Computed values

SrPtZn4 (No. 187) by DFT-r2SCAN -> magnetization M 0.00 Bohr magnetons per atom